formula	space group	case	method	remark	result
NaLiVF6	#149	-	vdW-DF-cx	-	density of states within about 0.2 eV of the Fermi energy 0.839 states/eV per atom; near-E_F spin polarization 100 %; largest single-site spin moment (m_max) 0.944 μ_B
TiMoCo6	#187	-	SCAN	-	density of states within about 0.2 eV of the Fermi energy 0.750 states/eV per atom
Rh2Ni	#12	-	r2SCAN	-	density of states within about 0.2 eV of the Fermi energy 1.187 states/eV per atom; near-E_F spin polarization -10.70 %; largest single-site spin moment (m_max) 0.882 μ_B
Ni3GaC	#221	-	AM05	-	density of states within about 0.2 eV of the Fermi energy 0.440 states/eV per atom
YGaSnSi	P4/mmm	+1% biaxial strain in the (110) plane	r2SCAN+D3(BJ)-ATM	doubtful	density of states within about 0.2 eV of the Fermi energy 0.367 states/eV per atom
Na3WO4	#121	-	r2SCAN	doubtful: a missing or small moment may come from starting with too little spin, or none	density of states within about 0.2 eV of the Fermi energy 0.497 states/eV per atom
Mn3Fe	#194	-	optPBE-vdW	-	density of states within about 0.2 eV of the Fermi energy 1.266 states/eV per atom
Ca2Cu3AlSn4	P-4m2	-	TM	-	density of states within about 0.2 eV of the Fermi energy 0.262 states/eV per atom
ZrSnS2Se2	-	2D form, +1% in-plane biaxial strain	WC	-	density of states within about 0.2 eV of the Fermi energy 0.139 states/eV per atom
SrY2S3	#164	initial space group P-3m1, form 2	r2SCAN-L	-	density of states within about 0.2 eV of the Fermi energy 0.333 states/eV per atom; total energy with respect to the P-3m1 structure (form 1) -5.190 meV per atom
SnSi8C	#160	uniaxial [11-20] strain of -2.4%	LDA	-	density of states within about 0.2 eV of the Fermi energy 0.119 states/eV per atom
BaMn2NP	#63	-	r2SCAN-L	not the ground state	density of states within about 0.2 eV of the Fermi energy 0.682 states/eV per atom; near-E_F spin polarization -6.26 %; largest single-site spin moment (m_max) 1.962 μ_B